Simulation summary

Within LDA (VWN), tetragonal Co$_{2}$PdCuO [P4/mmm] is found to have an average DOS within approximately ±0.4 eV of the Fermi level of 1.097 states/eV per atom, a spin polarization near the Fermi level of -67.90 % and a maximum spin magnetic moment on a single atom of 1.252 μ_B. Within DFT-HSE06, orthorhombic Ag$_{2}$TiTe$_{3}$ [Cmc2$_{1}$] is found to have an a of 13.15 Å, a b lattice parameter of 7.705 Å, a cell length c of 7.524 Å, a ρ of 5.630 g cm⁻³, an average nearest-neighbor distance ⟨d$_{NN}$⟩ of 2.653 Å and a mean interatomic distance between titanium and its 4 nearest neighbouring atoms of 2.618 Å. Within rVV10, tetragonal HfTaSe [P4/nmm] is found to have an average DOS within approximately ±0.4 eV of the Fermi level of 0.604 states/eV per atom. MgGdIn [P-62m] was studied in DFT-PBEsol, where its maximum spin magnetic moment on a single atom equals 7.012 μ_B. Within r2SCAN+rVV10, the (311) surface of CaF2 [Fm-3m] (8.2 Å film) is found to have a conduction band minimum below the vacuum level of 1.12 eV. A neutral K interstitial in triclinic KTiPSe$_{5}$ [P$\bar{1}$] (32-atom host supercell) was studied in r2SCAN+D3(BJ)-ATM, where its net spin magnetic moment per cell equals 1 μ_B and its maximum spin magnetic moment on a single atom equals 0.456 μ_B. Within WC, the (001) surface of FeB [Pnma] (7.9 Å film) is found to have a net magnetization of 0.79 μ_B/atom. Within DFT-HSE06, a Si substitutional on C in trigonal K$_{2}$NaAg$_{3}$C$_{6}$N$_{6}$ [P$\bar{3}$1m] (1 in every 12 substituted) is found to have an a of 7.170 Å, a cell length c of 8.731 Å, an average nearest-neighbor distance at the doped site of 1.561 Å and a volumetric strain based on volume per atom of 0.906 %.